Calculated properties

SrAl2S4 (I422) (+1.6% biaxial strain in the (110) plane, other dimensions held) was studied in r2SCAN+D3(BJ), where its E_strain equals 4.311 meV per atom and its mean in-plane normal stress in the tension-positive convention equals 1.802 GPa. Within HSE06 hybrid DFT, Ta2ZnAl (Amm2) (+3% biaxial strain in the (001) plane) is found to have a calculated band gap of 0.00 eV. Within r2SCAN meta-GGA, Pt2 Si1 Ti3 (P4/mmm, no. 123) (lattice fixed to that of Ti₃Pt₂Ga) (remark: without LO-TO splitting) is found to have a highest-frequency Γ mode without LO–TO splitting of 337 cm-1. Within r2SCAN meta-GGA, Ba1 Ca1 Cu1 (P4/nmm, no. 129) is found to have a formation enthalpy of 0.05 eV/atom. Within DFT (PBEsol), NaInS2 (R3m) is found to have a formation enthalpy of -0.90 eV/atom. As4 Ru1 (P-1, no. 2) was studied in r2SCAN meta-GGA, where its mean atomic volume equals 19.0 Å^3/atom. ZnGa4As4S (R3m) was studied in DFT-LDA, where its formation enthalpy equals -0.43 eV/atom. Within DFT-LDA, F6 Li1 Rb2 Y1 (Fm-3m, no. 225) is found to have a mean atomic volume of 14.3 Å^3/atom. Within PET-OMAD-S (machine-learned potential), Se4 Sn1 Sr3 (Cmmm, no. 65) is found to have a shear modulus (VRH average) of 26.79 GPa, a Hill Young's modulus EH of 67.35 GPa, a Poisson's ratio νH in the Hill approximation of 0.257, a polycrystalline longitudinal sound velocity of 4.057 km/s, a transverse acoustic velocity vT in polycrystalline form of 2.320 km/s and a Debye temperature derived from elastic moduli of 249.5 K. Within DFT-LDA, Ir3 Rh1 (Pm-3m, no. 221) is found to have a lowest zone-center optical phonon frequency (negative if imaginary) of 146.3 cm-1. Within r2SCAN meta-GGA, LaHgSi (P63/mmc) is found to have a formation enthalpy of -0.62 eV/atom. C4 Cr1 Ti4 (I4/m, no. 87) was studied in PET-OMat-S (machine-learned potential), where its stiffness matrix element C44 equals 98.77 GPa, its Poisson's ratio νH in the Hill approximation equals 0.245, its polycrystalline longitudinal sound velocity equals 8.642 km/s, its transverse acoustic velocity vT in polycrystalline form equals 5.019 km/s and its Debye temperature derived from elastic moduli equals 747.6 K. Co1 Ge2 Ir1 (Pmn2₁, no. 31) (uniaxially strained by -1% along [010]) was studied in DFT (PBEsol), where its calculated band gap equals 0.00 eV. Within rSCAN, Hf1 Nb1 O7 Si2 (C2, no. 5) is found to have a calculated band gap of 0.00 eV. Within DFT (PBEsol), ordered Ge₀.₈Si₀.₂ (C2/m, no. 12) is found to have a mean atomic volume of 22.2 Å^3/atom. ordered AuPSe₀.₅S₁.₅ (Cm, no. 8) was studied in HSE06+D3(BJ) (remark: doubtful: it includes the strain energy of another functional's geometry), where its excess enthalpy over a mechanical mixture of Pm AuPS₂ and Pm AuPSe₂ equals 16.74 meV per atom. Li1 Pb1 Rh1 Ti1 (F-43m, no. 216) ([001] axis strained by +1%, remaining dimensions unchanged) was studied in r2SCAN meta-GGA, where its E_strain equals 0.815 meV per atom and its applied uniaxial stress (σ > 0 for tension) equals 1.611 GPa. half-Heusler NbCoSn was studied in DFT-LDA, where its formation enthalpy equals -0.45 eV/atom. Cl1 O3 Sc1 Sr2 (P4/nmm, no. 129) (uniaxially strained by +1.5% along [110]) was studied in r2SCAN meta-GGA, where its E_strain equals 1.919 meV per atom and its applied uniaxial stress (σ > 0 for tension) equals 2.427 GPa. CaYSb (P4/nmm) (on the lattice of CaScSb) was studied in HSE06 hybrid DFT, where its calculated band gap equals 0.00 eV. Within r2SCAN meta-GGA, 3R-copper(I) gallium oxide (uniaxially strained by +1.6% along [0001]) is found to have a unit cell dimension a of 2.953 Å, a lattice parameter c of 17.42 Å, a density of 6.259 g/cm^3, an average nearest-neighbor distance ⟨dNN⟩ of 1.904 Å, a shortest Cu nearest-neighbour distance of 1.875 Å and a longest Cu–X distance (X = first-shell neighbor) of 1.875 Å. In experiments on unstrained CuGaO2 (R-3m), the density is 6.034 g/cm³ (X-ray). In experiments on unstrained CuGaO2 (delafossite, R-3m), a = 2.98, c = 17.1 Å. Within DFT-LDA, MoIr2Si2 (P-3m1) is found to have a mean atomic volume of 14.3 Å^3/atom. Within r2SCAN meta-GGA, akimotoite (magnesium metasilicate) (under +2.25% shear between [11-20] and [0001]) is found to have a lowest zone-center optical phonon frequency (negative if imaginary) of 287.1 cm-1. Li1 O4 Sc1 Zn2 (I-42m, no. 121) was studied in MACE-MPA-0 (machine-learned potential), where its mean atomic volume equals 12.4 Å^3/atom. Within HSE06 hybrid DFT, Ag2MnSnS4 (I-42m) (remark: doubtful) is found to have a harmonic mean of the directional hole effective masses of 4.557 m_0. Within BEEF-vdW, Ru4S3OCl4 (P3m1) (remark: doubtful: it relaxed to a cell whose proportions differ from the given one's by over 8%) is found to have a magnetic moment per atom of 0.18 μ_B/atom. ordered SrLuCuSe₁.₅S₁.₅ (Cm, no. 8) was studied in r2SCAN meta-GGA, where its static k value equals 14.6. ordered Sc₀.₂₅Ga₀.₂₅Al₀.₅N (Pmm2, no. 25) (+4.5% isotropic strain within the (001) plane) was studied in r2SCAN meta-GGA, where its E_strain equals 26.97 meV per atom and its mean in-plane normal stress in the tension-positive convention equals 7.722 GPa. CsK2Bi (Fm-3m) (on the lattice of CsK2Sb) was studied in HSE06 hybrid DFT, where its calculated Eg (direct) equals 1.129 eV. Within r2SCAN meta-GGA, O4 Rb4 Ru1 (C2/m, no. 12) is found to have a mean bond length between the Ru site and its 4 nearest neighbours of 1.895 Å. Within DFT-LDA, Cs2MoOBr5 (I4mm) is found to have a magnetic moment per atom of 0.11 μ_B/atom. Within vdW-DF-cx, I1 N3 Sr1 (P2₁/m, no. 11) is found to have a mean atomic volume of 19.8 Å^3/atom.